Simulation summary

[ωB97X-D3(BJ)] gas-phase ligand exchange NbH3Cp2 + AlH3 → NbH4Cp + AlH2Cp: Nb–H internuclear separation for the new bond in the first-listed product = 1.73 angstrom, MBO(Nb–H) for the new bond in the first product = 0.93, charge on Nb in the first product from Hirshfeld population analysis = 0.53 e, distance between the newly bonded Al and C atoms in the second product = 2.23 angstrom, Mayer bond order of the second product's new aluminum–carbon bond = 1.88, Hirshfeld atomic charge of Al in the second reaction product = 0.40 e